- α-cristobalite SiO2(101) with 4.9 F per nm², then modified (added HF: 1.2 per nm²), recoil ejection of H2O from the surface, kick along the outward normal to the group H2O as a whole, which has no covalent bonds to the surface and whose O lies 0.46 Å below the highest atom, 1.63 nm² cell at 0 K: r²SCAN (remark: on a coarse k-mesh that may miss the band edges) theoretical VBM–CBM gap of the slab before the recoil kick 5.81 eV
- ZnS (space group P63mc), (0001) surface, wurtzite structure, 18.8 Å slab, relaxed in the 1×1 cell, cut between atomic planes 2.34 Å apart, with Zn outermost on one side and S on the other: r²SCAN (remark: may depend on the slab's thickness; on a k-mesh that may miss the band edges) theoretical energy gap of the slab with surface states taken into account 0.00 eV